Relaxed structures from a DFT study of these cases:
- the etch step (*Si)2CF2 + F(g) → (*Si)CF3 + *Si• (F• breaking the C-Si back bond, from the C side; once the site has reacted with 1 F2; C in place of the reacting Si atom) on Si(100)-(2×1), with one F on each dimer atom
- the etch step F(g) → F (on its neighbour Si), with the surface's Si-Si parted (the first reaction of F• near the C-Si back bond of (*Si)2CF2; once the site has reacted with 1 F2; C in place of the reacting Si atom) on Si(100)-(2×1), with one F on each dimer atom

They can include metastable forms and reference structures, such as a clean host or a free molecule. Learned potentials proposed many of the starting structures, and made any amorphous part.

A slab (CF10H16Si55), relaxed in r2SCAN+rVV10 with the first 32 atoms held:
82
Lattice="10.8715 0 0 0 10.8715 0 0 0 25" pbc="T T F"
H 0.806 0.806 6.004
H 6.24 0.804 6
H 1.912 1.912 6.004
H 7.35 1.914 6
H 3.523 3.523 6.004
H 8.957 3.522 6
H 4.63 4.63 6.004
H 10.068 4.632 6
H 0.804 6.24 6
H 6.241 6.241 6.004
H 1.914 7.35 6
H 7.348 7.348 6.004
H 3.522 8.957 6
H 8.959 8.959 6.004
H 4.632 10.068 6
H 10.066 10.066 6.004
Si 0 0 6.927
Si 5.436 0 6.927
Si 2.718 2.718 6.927
Si 8.154 2.718 6.927
Si 0 5.436 6.927
Si 5.436 5.436 6.927
Si 2.718 8.154 6.927
Si 8.154 8.154 6.927
Si 4.077 1.359 8.286
Si 9.513 1.359 8.286
Si 1.359 4.077 8.286
Si 6.795 4.077 8.286
Si 4.077 6.795 8.286
Si 9.513 6.795 8.286
Si 1.359 9.513 8.286
Si 6.795 9.513 8.286
Si 8.134 0.02 9.646
Si 5.472 2.682 9.634
Si 10.867 2.731 9.643
Si 8.163 5.419 9.649
Si 2.691 5.462 9.641
Si 0.003 8.151 9.636
Si 5.422 8.158 9.643
Si 2.735 10.863 9.649
Si 4.088 4.065 10.891
Si 9.505 9.521 10.948
Si 1.378 1.379 10.967
Si 9.519 4.071 11.046
Si 1.337 6.816 11.046
Si 6.775 6.776 10.967
Si 4.083 9.506 11.046
Si 6.802 1.352 11.082
Si 0.003 0.017 12.272
Si 2.77 2.759 12.283
Si 5.395 5.383 12.283
Si 8.137 8.151 12.272
Si 10.851 5.453 12.428
Si 2.701 8.174 12.428
Si 8.184 2.72 12.451
Si 5.433 10.842 12.451
Si 4.026 1.385 13.729
Si 6.769 4.128 13.728
Si 1.502 4.162 13.679
Si 3.992 6.652 13.679
Si 9.445 6.849 13.732
Si 1.305 9.58 13.732
Si 9.604 1.334 13.756
Si 6.82 9.422 13.756
C 2.704 5.45 14.619
Si 2.208 0.524 14.944
Si 0.569 2.325 14.934
Si 7.63 5.946 14.944
Si 5.828 7.585 14.934
Si 10.383 8.642 14.921
Si 8.678 10.347 14.948
Si 5.588 2.566 15.028
F 6.695 1.459 15.385
F 1.871 6.283 15.358
F 3.429 4.725 15.548
F 2.596 0.143 16.449
F 0.168 2.702 16.436
F 5.098 3.057 16.448
F 8.011 5.558 16.449
F 5.451 7.986 16.436
F 10.762 8.264 16.429
F 8.397 10.629 16.496

A slab (CF11H16Si55, net moment 1 μB), relaxed in r2SCAN+rVV10 with the first 32 atoms held:
83
Lattice="10.8715 0 0 0 10.8715 0 0 0 25" pbc="T T F"
H 0.806 0.806 6.004
H 6.24 0.804 6
H 1.912 1.912 6.004
H 7.35 1.914 6
H 3.523 3.523 6.004
H 8.957 3.522 6
H 4.63 4.63 6.004
H 10.068 4.632 6
H 0.804 6.24 6
H 6.241 6.241 6.004
H 1.914 7.35 6
H 7.348 7.348 6.004
H 3.522 8.957 6
H 8.959 8.959 6.004
H 4.632 10.068 6
H 10.066 10.066 6.004
Si 0 0 6.927
Si 5.436 0 6.927
Si 2.718 2.718 6.927
Si 8.154 2.718 6.927
Si 0 5.436 6.927
Si 5.436 5.436 6.927
Si 2.718 8.154 6.927
Si 8.154 8.154 6.927
Si 4.077 1.359 8.286
Si 9.513 1.359 8.286
Si 1.359 4.077 8.286
Si 6.795 4.077 8.286
Si 4.077 6.795 8.286
Si 9.513 6.795 8.286
Si 1.359 9.513 8.286
Si 6.795 9.513 8.286
Si 5.472 2.682 9.629
Si 10.867 2.723 9.649
Si 8.159 5.42 9.647
Si 2.687 5.473 9.64
Si 0 8.155 9.628
Si 5.416 8.161 9.646
Si 2.741 10.855 9.644
Si 8.137 0.024 9.654
Si 4.09 4.073 10.877
Si 1.395 1.36 10.976
Si 9.517 4.07 11.041
Si 1.329 6.834 11.043
Si 6.765 6.774 10.965
Si 9.511 9.506 10.965
Si 6.793 1.35 11.085
Si 4.077 9.51 11.056
Si 10.85 0.042 12.271
Si 2.778 2.767 12.264
Si 5.386 5.383 12.283
Si 8.119 8.15 12.273
Si 8.179 2.72 12.441
Si 10.839 5.472 12.408
Si 2.67 8.201 12.433
Si 5.423 10.847 12.464
Si 1.492 4.175 13.628
Si 4.025 1.419 13.728
Si 6.775 4.138 13.724
Si 3.977 6.656 13.674
Si 9.441 6.861 13.721
Si 9.597 1.337 13.768
Si 6.81 9.422 13.763
Si 1.658 9.322 14.309
C 2.706 5.411 14.598
Si 0.534 2.394 14.91
Si 7.631 5.958 14.938
Si 5.814 7.582 14.936
Si 8.682 10.341 14.945
Si 2.197 0.662 14.996
Si 5.602 2.578 15.026
Si 10.366 8.618 14.979
F 6.706 1.455 15.35
F 3.481 4.632 15.447
F 1.875 6.145 15.421
F 2.647 8.681 15.452
F 0.113 2.813 16.394
F 8.016 5.56 16.438
F 5.465 7.966 16.445
F 2.61 0.504 16.537
F 5.144 3.051 16.461
F 10.505 8.173 16.515
F 8.399 10.633 16.49

A slab (CF11H16Si55, net moment 1 μB), relaxed in r2SCAN+rVV10 with the first 32 atoms held:
83
Lattice="10.8715 0 0 0 10.8715 0 0 0 25" pbc="T T F"
H 0.806 0.806 6.004
H 6.24 0.804 6
H 1.912 1.912 6.004
H 7.35 1.914 6
H 3.523 3.523 6.004
H 8.957 3.522 6
H 4.63 4.63 6.004
H 10.068 4.632 6
H 0.804 6.24 6
H 6.241 6.241 6.004
H 1.914 7.35 6
H 7.348 7.348 6.004
H 3.522 8.957 6
H 8.959 8.959 6.004
H 4.632 10.068 6
H 10.066 10.066 6.004
Si 0 0 6.927
Si 5.436 0 6.927
Si 2.718 2.718 6.927
Si 8.154 2.718 6.927
Si 0 5.436 6.927
Si 5.436 5.436 6.927
Si 2.718 8.154 6.927
Si 8.154 8.154 6.927
Si 4.077 1.359 8.286
Si 9.513 1.359 8.286
Si 1.359 4.077 8.286
Si 6.795 4.077 8.286
Si 4.077 6.795 8.286
Si 9.513 6.795 8.286
Si 1.359 9.513 8.286
Si 6.795 9.513 8.286
Si 8.129 0.02 9.64
Si 5.47 2.693 9.647
Si 10.869 2.731 9.64
Si 2.696 5.458 9.635
Si 0.007 8.148 9.631
Si 5.426 8.156 9.643
Si 8.161 5.413 9.652
Si 2.739 10.855 9.651
Si 4.089 4.096 10.927
Si 9.507 9.524 10.932
Si 1.385 1.383 10.959
Si 9.514 4.062 11.046
Si 1.34 6.799 11.031
Si 6.776 6.785 10.98
Si 4.088 9.493 11.05
Si 6.791 1.34 11.083
Si 10.859 0.033 12.248
Si 2.783 2.746 12.287
Si 5.426 5.398 12.315
Si 8.161 8.152 12.266
Si 8.175 2.704 12.442
Si 10.863 5.438 12.413
Si 2.693 8.153 12.406
Si 5.433 10.823 12.464
Si 4.026 1.368 13.743
Si 1.489 4.13 13.665
Si 6.768 4.108 13.741
Si 9.478 6.84 13.713
Si 1.29 9.59 13.68
Si 9.588 1.318 13.753
Si 6.833 9.396 13.753
Si 3.665 6.988 14.229
C 2.629 5.336 14.747
Si 2.19 0.502 14.934
Si 0.553 2.305 14.921
Si 7.702 5.892 14.928
Si 10.406 8.635 14.908
Si 8.684 10.322 14.945
Si 5.602 2.533 15.043
Si 5.936 7.528 14.966
F 6.722 1.418 15.34
F 3.533 4.513 15.421
F 3.082 7.962 15.408
F 1.755 5.792 15.717
F 2.557 0.114 16.439
F 0.158 2.696 16.42
F 8.106 5.504 16.426
F 10.806 8.257 16.407
F 5.172 2.987 16.492
F 5.749 7.934 16.504
F 8.41 10.61 16.491

A slab (CF11H16Si55), relaxed in r2SCAN+rVV10 with the first 32 atoms held:
83
Lattice="10.8715 0 0 0 10.8715 0 0 0 25" pbc="T T F"
H 0.806 0.806 6.004
H 6.24 0.804 6
H 1.912 1.912 6.004
H 7.35 1.914 6
H 3.523 3.523 6.004
H 8.957 3.522 6
H 4.63 4.63 6.004
H 10.068 4.632 6
H 0.804 6.24 6
H 6.241 6.241 6.004
H 1.914 7.35 6
H 7.348 7.348 6.004
H 3.522 8.957 6
H 8.959 8.959 6.004
H 4.632 10.068 6
H 10.066 10.066 6.004
Si 0 0 6.927
Si 5.436 0 6.927
Si 2.718 2.718 6.927
Si 8.154 2.718 6.927
Si 0 5.436 6.927
Si 5.436 5.436 6.927
Si 2.718 8.154 6.927
Si 8.154 8.154 6.927
Si 4.077 1.359 8.286
Si 9.513 1.359 8.286
Si 1.359 4.077 8.286
Si 6.795 4.077 8.286
Si 4.077 6.795 8.286
Si 9.513 6.795 8.286
Si 1.359 9.513 8.286
Si 6.795 9.513 8.286
Si 5.472 2.681 9.63
Si 10.862 2.738 9.643
Si 8.162 5.418 9.643
Si 2.683 5.467 9.636
Si 5.432 8.16 9.65
Si 10.865 8.16 9.627
Si 2.733 10.866 9.647
Si 8.13 0.014 9.657
Si 4.081 4.066 10.881
Si 1.373 1.386 10.967
Si 1.323 6.831 11.035
Si 6.804 6.774 10.991
Si 4.084 9.509 11.044
Si 9.502 9.496 10.983
Si 6.807 1.363 11.089
Si 9.512 4.08 11.052
Si 10.865 0.032 12.273
Si 2.763 2.769 12.278
Si 5.386 5.386 12.265
Si 8.169 8.111 12.326
Si 10.82 5.496 12.411
Si 2.677 8.191 12.411
Si 5.441 10.842 12.439
Si 8.176 2.74 12.47
Si 3.974 6.667 13.632
Si 4.015 1.381 13.725
Si 6.734 4.143 13.732
Si 1.486 4.186 13.678
Si 1.284 9.587 13.724
Si 9.598 1.345 13.765
Si 6.833 9.409 13.764
Si 9.649 6.546 14.259
C 2.734 5.453 14.602
Si 2.19 0.527 14.938
Si 0.565 2.343 14.937
Si 5.748 7.626 14.925
Si 5.576 2.559 15.025
Si 7.481 5.965 15.025
Si 10.401 8.664 14.993
Si 8.681 10.348 14.957
F 6.698 1.455 15.343
F 3.514 4.673 15.446
F 10.318 5.515 15.367
F 2.003 6.281 15.428
F 2.59 0.144 16.438
F 0.183 2.693 16.446
F 5.311 8.066 16.398
F 5.1 3.013 16.46
F 10.864 8.519 16.521
F 8.382 10.644 16.498
F 7.636 5.524 16.557

A slab (CF11H16Si55, net moment 1 μB), relaxed in r2SCAN+rVV10 with the first 32 atoms held:
83
Lattice="10.8715 0 0 0 10.8715 0 0 0 25" pbc="T T F"
H 0.806 0.806 6.004
H 6.24 0.804 6
H 1.912 1.912 6.004
H 7.35 1.914 6
H 3.523 3.523 6.004
H 8.957 3.522 6
H 4.63 4.63 6.004
H 10.068 4.632 6
H 0.804 6.24 6
H 6.241 6.241 6.004
H 1.914 7.35 6
H 7.348 7.348 6.004
H 3.522 8.957 6
H 8.959 8.959 6.004
H 4.632 10.068 6
H 10.066 10.066 6.004
Si 0 0 6.927
Si 5.436 0 6.927
Si 2.718 2.718 6.927
Si 8.154 2.718 6.927
Si 0 5.436 6.927
Si 5.436 5.436 6.927
Si 2.718 8.154 6.927
Si 8.154 8.154 6.927
Si 4.077 1.359 8.286
Si 9.513 1.359 8.286
Si 1.359 4.077 8.286
Si 6.795 4.077 8.286
Si 4.077 6.795 8.286
Si 9.513 6.795 8.286
Si 1.359 9.513 8.286
Si 6.795 9.513 8.286
Si 5.472 2.682 9.63
Si 10.864 2.738 9.646
Si 8.17 5.413 9.644
Si 2.681 5.467 9.64
Si 5.431 8.159 9.649
Si 10.87 8.154 9.628
Si 2.734 10.866 9.647
Si 8.13 0.017 9.654
Si 4.081 4.063 10.877
Si 1.38 1.388 10.965
Si 1.319 6.825 11.043
Si 6.794 6.759 10.976
Si 4.084 9.508 11.04
Si 9.519 9.514 10.965
Si 6.804 1.36 11.085
Si 9.515 4.077 11.057
Si 0.004 0.035 12.273
Si 2.77 2.768 12.283
Si 5.387 5.376 12.264
Si 8.111 8.176 12.271
Si 10.824 5.484 12.433
Si 2.682 8.187 12.408
Si 5.433 10.846 12.441
Si 8.178 2.731 12.464
Si 3.979 6.662 13.628
Si 4.016 1.379 13.724
Si 6.735 4.129 13.728
Si 1.497 4.177 13.675
Si 1.293 9.584 13.72
Si 9.604 1.343 13.763
Si 6.817 9.428 13.768
Si 9.703 6.495 14.31
C 2.742 5.448 14.598
Si 2.196 0.523 14.938
Si 0.572 2.34 14.936
Si 5.759 7.62 14.91
Si 8.684 10.344 14.945
Si 5.576 2.551 15.026
Si 7.492 5.957 14.997
Si 10.407 8.659 14.979
F 6.699 1.448 15.35
F 3.521 4.672 15.447
F 2.009 6.279 15.422
F 10.344 5.507 15.452
F 2.594 0.138 16.438
F 0.188 2.689 16.445
F 5.341 8.041 16.394
F 5.102 3.01 16.461
F 7.649 5.543 16.537
F 10.853 8.521 16.515
F 8.392 10.626 16.49

A slab (CF11H16Si55, net moment 1 μB), relaxed in r2SCAN+rVV10 with the first 32 atoms held:
83
Lattice="10.8715 0 0 0 10.8715 0 0 0 25" pbc="T T F"
H 0.806 0.806 6.004
H 6.24 0.804 6
H 1.912 1.912 6.004
H 7.35 1.914 6
H 3.523 3.523 6.004
H 8.957 3.522 6
H 4.63 4.63 6.004
H 10.068 4.632 6
H 0.804 6.24 6
H 6.241 6.241 6.004
H 1.914 7.35 6
H 7.348 7.348 6.004
H 3.522 8.957 6
H 8.959 8.959 6.004
H 4.632 10.068 6
H 10.066 10.066 6.004
Si 0 0 6.927
Si 5.436 0 6.927
Si 2.718 2.718 6.927
Si 8.154 2.718 6.927
Si 0 5.436 6.927
Si 5.436 5.436 6.927
Si 2.718 8.154 6.927
Si 8.154 8.154 6.927
Si 4.077 1.359 8.286
Si 9.513 1.359 8.286
Si 1.359 4.077 8.286
Si 6.795 4.077 8.286
Si 4.077 6.795 8.286
Si 9.513 6.795 8.286
Si 1.359 9.513 8.286
Si 6.795 9.513 8.286
Si 8.134 0.018 9.643
Si 0 2.728 9.644
Si 5.453 2.691 9.644
Si 8.168 5.417 9.626
Si 2.697 5.453 9.642
Si 0.02 8.128 9.643
Si 5.417 8.166 9.639
Si 2.724 0.016 9.659
Si 4.082 4.081 10.931
Si 6.801 6.789 10.928
Si 9.518 9.512 10.926
Si 1.387 1.419 11.01
Si 9.5 4.059 11.019
Si 4.068 9.513 11.037
Si 6.783 1.345 11.071
Si 1.351 6.776 11.07
Si 5.454 5.403 12.256
Si 8.141 8.163 12.257
Si 0.013 10.863 12.258
Si 8.173 2.704 12.427
Si 2.764 2.817 12.382
Si 10.809 5.419 12.421
Si 2.723 8.152 12.428
Si 5.413 10.845 12.453
Si 4.229 6.809 13.616
Si 9.515 1.233 13.709
Si 6.792 4.126 13.705
Si 9.435 6.844 13.707
Si 6.825 9.435 13.742
Si 1.305 9.535 13.716
Si 4.014 1.378 13.757
Si 1.233 3.994 13.775
Si 2.193 0.456 14.942
Si 0.42 2.101 14.934
Si 7.663 5.929 14.944
Si 10.371 8.623 14.912
Si 8.645 10.309 14.94
Si 5.511 2.671 15.017
Si 5.939 7.625 14.957
F 1.875 6.417 15.142
C 1.538 5.112 15.369
F 6.546 1.65 15.682
F 0.334 5.177 15.991
F 4.811 3.446 16.21
F 2.421 4.631 16.246
F 2.578 0.079 16.449
F 8.067 5.522 16.437
F 5.523 8.022 16.449
F 10.746 8.25 16.422
F 0.052 2.445 16.453
F 8.357 10.636 16.477

A slab (CF11H16Si55, net moment 1 μB), relaxed in r2SCAN+rVV10 with the first 32 atoms held:
83
Lattice="10.8715 0 0 0 10.8715 0 0 0 25" pbc="T T F"
H 0.806 0.806 6.004
H 6.24 0.804 6
H 1.912 1.912 6.004
H 7.35 1.914 6
H 3.523 3.523 6.004
H 8.957 3.522 6
H 4.63 4.63 6.004
H 10.068 4.632 6
H 0.804 6.24 6
H 6.241 6.241 6.004
H 1.914 7.35 6
H 7.348 7.348 6.004
H 3.522 8.957 6
H 8.959 8.959 6.004
H 4.632 10.068 6
H 10.066 10.066 6.004
Si 0 0 6.927
Si 5.436 0 6.927
Si 2.718 2.718 6.927
Si 8.154 2.718 6.927
Si 0 5.436 6.927
Si 5.436 5.436 6.927
Si 2.718 8.154 6.927
Si 8.154 8.154 6.927
Si 4.077 1.359 8.286
Si 9.513 1.359 8.286
Si 1.359 4.077 8.286
Si 6.795 4.077 8.286
Si 4.077 6.795 8.286
Si 9.513 6.795 8.286
Si 1.359 9.513 8.286
Si 6.795 9.513 8.286
Si 8.133 0.018 9.643
Si 0 2.729 9.644
Si 5.452 2.691 9.645
Si 8.169 5.419 9.625
Si 2.697 5.453 9.643
Si 0.02 8.127 9.643
Si 5.417 8.165 9.639
Si 2.725 0.015 9.659
Si 4.082 4.082 10.932
Si 6.801 6.786 10.928
Si 9.517 9.511 10.927
Si 1.387 1.42 11.01
Si 9.499 4.059 11.019
Si 4.066 9.51 11.038
Si 6.781 1.345 11.072
Si 1.351 6.776 11.071
Si 5.452 5.407 12.256
Si 8.138 8.162 12.257
Si 0.013 10.863 12.257
Si 8.17 2.705 12.428
Si 2.763 2.82 12.382
Si 10.808 5.419 12.422
Si 2.726 8.148 12.431
Si 5.412 10.843 12.453
Si 4.216 6.793 13.628
Si 9.516 1.235 13.707
Si 6.788 4.126 13.705
Si 9.432 6.843 13.709
Si 6.823 9.434 13.744
Si 1.304 9.534 13.713
Si 4.013 1.377 13.755
Si 1.235 3.998 13.778
Si 2.192 0.454 14.939
Si 0.421 2.102 14.934
Si 7.657 5.93 14.944
Si 10.368 8.625 14.911
Si 8.644 10.312 14.937
Si 5.51 2.668 15.017
Si 5.931 7.622 14.954
F 1.849 6.426 15.151
C 1.532 5.117 15.374
F 6.547 1.644 15.674
F 0.328 5.163 16
F 4.813 3.433 16.217
F 2.423 4.643 16.248
F 2.578 0.077 16.446
F 8.066 5.52 16.436
F 5.519 8.021 16.447
F 10.741 8.256 16.422
F 0.051 2.439 16.453
F 8.358 10.64 16.474
